Simulation summary

HfSiO4 (I41/amd), Ge on Hf's site by DD-RSH-CAM → nearest-neighbour distance dNN of Ge (neighbour: O), charge +2 1.85 Å, displacement of Ge from the lattice site in charge state +2 0.50 Å, nearest-neighbour distance dNN of Ge (neighbour: O), charge 0 1.91 Å, displacement of Ge from the lattice site in charge state 0 0.35 Å, nearest-neighbour distance dNN of Ge (neighbour: O), charge -2 2.23 Å, displacement of Ge from the lattice site in charge state -2 0.01 Å